DFT results

| formula | functional | ΔV (doped − undoped) [Å³] | remaining energy difference once the dopant is removed [eV] | magnitude of the volume change remaining once the dopant is removed [Å³] |
|---|---|---|---|---|
| P for Si in plane 1 (site 1, with 2 Ti, 1 Ge and 3 Si as neighbours) at a contact of amorphous Ti0.50(Si,Ge)0.50 on Si0.5Ge0.5, sample 4 | r2SCAN | 0.973 | 0.00082 | 0.12 |
| Ga substituting for Si in plane 3 (site 1, 4 Si neighbors) at the a-Ti0.50Si0.50/Si interface, sample 7 | r2SCAN | 1.32 | 0.00036 | 0.011 |